When Cd$_{2}$SSe (space group R$\bar{3}$m) (fixed Sn$_{2}$SSe cell) is calculated with DFT (PBEsol), the average nearest-neighbour interatomic distance is 2.912 Å and the ⟨d$_{NN}$⟩ (Cd site, 6-fold coordination) is 2.922 Å.
We ran DFT (PBEsol) on NbLaBa$_{2}$O$_{6}$ (space group C2/m) (biaxially strained by -3% in the (100) plane, cell otherwise fixed) and found that its average nearest-neighbour interatomic distance is 2.129 Å, its shortest La–X distance (X in the first shell) is 2.289 Å and its longest La–X distance (X = first-shell neighbor) is 2.377 Å.
When TiCoZn2 (space group Fm-3m) (on the lattice of TiPdZn2) is calculated with DFT (PBEsol), the average nearest-neighbour interatomic distance is 2.632 Å and the ⟨d$_{NN}$⟩ (Co site, 8-fold coordination) is 2.632 Å.
We ran DFT (PBEsol) on Sn$_{2}$AuCu$_{2}$In (space group I4mm) (fixed AgCu$_{2}$AuSn$_{2}$ cell) and found that its average nearest-neighbour interatomic distance is 2.681 Å and its ⟨d$_{NN}$⟩ (In site, 10-fold coordination) is 2.847 Å.
We ran DFT (PBEsol) on an ultrathin sheet of InSb$_{3}$Se$_{3}$Te$_{3}$ (fixed BiSb$_{3}$Se$_{3}$Te$_{3}$ cell) and found that its average nearest-neighbour interatomic distance is 2.836 Å, its out-of-plane distance between the outermost atoms is 7.156 Å and its ⟨d$_{NN}$⟩ (In site, 6-fold coordination) is 2.935 Å.
We ran DFT (PBEsol) on BaZrO$_{3}$ (barium zirconate) (space group P4mm) (fixed BaTiO$_{3}$ cell) and found that its average nearest-neighbour interatomic distance is 2.151 Å and its ⟨d$_{NN}$⟩ (Zr site, 6-fold coordination) is 1.992 Å.
We ran DFT (PBEsol) on Ba3SnNb2O9 (space group P-3m1) (+0.75% shear strain between [11-20] and [1-100]) and found that its average nearest-neighbour interatomic distance is 2.169 Å, its shortest O–X distance (X in the first shell) is 1.903 Å and its longest O–X distance (X = first-shell neighbor) is 2.122 Å.
When Hf$_{5}$Ta$_{3}$Si$_{8}$ (space group Pmm2) (fixed Ta$_{3}$Ti$_{5}$Si$_{8}$ cell) is calculated with DFT (PBE), the average nearest-neighbour interatomic distance is 2.601 Å and the ⟨d$_{NN}$⟩ (Hf site, 12-fold coordination) is 2.807 Å.
We ran rev-vdW-DF2 on Ga$_{3}$InN$_{3}$Sb (space group P3m1) (biaxially strained by -1.5% in the (0001) plane, cell otherwise fixed) and found that its average nearest-neighbour interatomic distance is 2.072 Å, its shortest In–X distance (X in the first shell) is 2.238 Å and its longest In–X distance (X = first-shell neighbor) is 2.238 Å.
We ran DFT (PBE) on Rb3InO2 (space group R-3c) (on the lattice of Rb3AuO2) and found that its average nearest-neighbour interatomic distance is 2.446 Å and its ⟨d$_{NN}$⟩ (In site, 2-fold coordination) is 2.177 Å.
We ran DFT (PBE) on NiMnCoRu (space group Pmmm) (fixed RuCoPdNi cell) and found that its average nearest-neighbour interatomic distance is 2.587 Å and its ⟨d$_{NN}$⟩ (Mn site, 12-fold coordination) is 2.642 Å.
We ran r2SCAN meta-GGA on HfSi (hafnium monosilicide) (space group Cmmm) (fixed TiSi cell) and found that its average nearest-neighbour interatomic distance is 2.630 Å and its ⟨d$_{NN}$⟩ (Hf site, 12-fold coordination) is 2.740 Å.